[ωB97M-V//ωB97X-D3(BJ)] the gas-phase dissociation MgClBr → MgCl + Br (remark: not checked against measurements): BDE at 0 K = 4.11 eV
[scalar-relativistic ωB97M-V] Mo + Tl system (two neutral atoms in free space), unrestricted formalism, lowest electronic state obtained (remark: unlike r2SCAN's): net number of unpaired electrons at 1.5 Å = 1, net number of unpaired electrons at 2 Å = 3
[r2SCAN ΔSCF on r2SCAN+rVV10 geometries] clean monoclinic HfO2(-111) surface, C atom (in C4H10N; bonded to N and 3 C) of reacted SiH2(NHtBu)2 (split into C4H12NSi (on Hf and O) and C4H10N (on Hf)), at a coverage of 0.76/nm² (remark: not checked against measurements; other products may be lower): core-level C 1s binding-energy shift (relative to C bonded to N and 3 C in gaseous SiH2(NHtBu)2) = -0.50 eV, initial-state part of the C 1s shift (relative to C bonded to N and 3 C in gaseous SiH2(NHtBu)2) = 0.63 eV, final-state (screening) part of the C 1s shift (relative to C bonded to N and 3 C in gaseous SiH2(NHtBu)2) = -1.13 eV
[r2SCAN ΔSCF] InGaZnO4 quenched into the amorphous state at 270 K ps⁻¹, metal with a share of the trapped electrons at an O vacancy (charge 0) (remark: not checked against measurements; a learned potential made the glass; some sites aren't minima in HSE06; some sites include a lasting rearrangement of the glass): In 3d core-level shift (CLS) averaged over the 7 sites with 5 O as bonded neighbours and referenced to the mean In binding energy in the defect-free film = -0.17 eV, mean shift in Zn 2p core-electron binding energy (ΔCEBE) across 11 sites where the atom is zinc, measured from that element's average in the defect-free film = 0.18 eV, minimum Zn 2p core-level binding-energy shift over 11 Zn sites (relative to the Zn mean in the defect-free film) = -0.38 eV, ΔBE(Zn 2p) relative to the Zn mean in the defect-free film (max of 11 Zn sites) = 0.93 eV, 1σ of the Zn 2p CLS (N = 11 sites with Zn as that atom) = 0.41 eV